With v2-sregTM, we obtain for the Mo-Mn-Fe-Al compound MoMnFeAl [P4mm] a density of states within about 0.4 eV of the Fermi level of 0.522 states/eV per atom.
Calculations on the neutral Vac_{Pt} defect in Rh-Pt compound RhPt [I41/amd] (32 atoms per supercell) with DFT-r2SCAN yield a mean outward shift of the defect site's first shell of neighbours of -0.056 Å and a largest shift of a host atom of 0.076 Å.
Calculations on a neutral Se vacancy (site 1 of 3) in In4Se3S [Pm] (32-atom cell, from the pure elements) with rVV10 yield a formation energy of 2.02 eV.
Calculations on the Ag-Cu compound Ag3Cu2 [R-3m] with EAM (force field) yield a bulk modulus of 112 GPa.
With DFT (LDA), we obtain for an ultrathin sheet of PtSSe an ionization potential of 6.11 eV.
Calculations on the (110) facet of Au-Ag compound Au3Ag2 [P4/m] (thickness t = 13.5 Å) with DFT-HSE06 yield a density of states within about 0.2 eV of the Fermi level of 0.259 states/eV per atom.
With DFT-PBEsol, we obtain for Ra2LuMoO6 [Fm-3m] a density of states within about 0.2 eV of the Fermi level of 0.349 states/eV per atom, a shear modulus (Hill average) of 89.39 GPa, a Young's modulus (Hill average) of 224.7 GPa, an elastic constant C11 of 295.8 GPa, an elastic constant C12 of 83.10 GPa and an elastic constant C44 of 79.58 GPa.
Calculations on Au6Ag5Ge [Immm] with DFT-HSE06 (remark: doubtful: it includes the strain energy of another functional's geometry) yield a formation energy of -0.01 eV/atom.
Calculations on the (10-10) surface of ZrOsAs [P-62m] (22.7 Å film) with rev-vdW-DF2 yield a work function of 3.93 eV.
With r2SCAN+D3(BJ)-ATM, we obtain for Y substituting for Zr in rock-salt ZrN [Fm-3m] (1 in 16) (remark: doubtful) a substitution energy of -0.03 eV.
Calculations on Al substituting for Sn (next to 3 S and 3 Se) in Hf2Sn2S5Se3 [P3m1] (1 in 6) with Hartree-Fock (remark: doubtful: the run may have ended in a false, metastable or unconverged electronic or spin state) yield a calculated widest gap near the Fermi level of 2.796 eV and a calculated gap between filled and empty levels of 0.000 eV.
With DFT-r2SCAN, we obtain for the Ti_{Zr} defect in zirconium palladium germanide (ZrPdGe) [Pnma] (with 25% titanium) a lattice constant a of 6.644 Å, a lattice constant b of 3.929 Å, a lattice constant c of 7.694 Å, a mean distance from the doped site to its 15 nearest neighbours of 3.062 Å and a change in volume per atom of -2.324 %.